First-principles data

When a Li interstitial (Li_i) in MgHfSe3 (space group Fddd, orthorhombic) is calculated with r²SCAN+rVV10 (remark: in a cell of 20 atoms), the change in cell volume induced by one extra lithium atom is -1.0 Å³.